{"formula": "a-In–Ga–Zn–O with cation ratio In:Ga:Zn = 3:1:2", "case": "In atom (bonded to 5 O; to 6 O without the defect; 2.29 Å from the defect) at an O vacancy (charge +2; the missing O was bonded to 4 In; nearest metals In at 2.0 Å, In at 2.3 Å, In at 2.4 Å, In at 2.4 Å and Ga at 3.3 Å)", "xc": "r2SCAN", "remark": "such values missed their lab check, which had only other elements; a learned potential made the glass; includes a lasting rearrangement of the glass", "nuclear quadrupole interaction constant C_Q(¹¹⁵In) [MHz]": 187, "electric-field-gradient (EFG) asymmetry η": 0.71}